Simulation summary

crystal & space group & system & theory & result \\
\hline
SnSi2CGe2(010) & Cm & film 5.5 angstroms in thickness & r²SCAN & work function 4.5 eV \\
wurtzite cadmium selenide & - & neutral Cd vacancy, 36-atom simulation cell, Cd-rich chemical potentials & MACE-MPA-0 (machine-learned potential) & formation energy 2.0 eV \\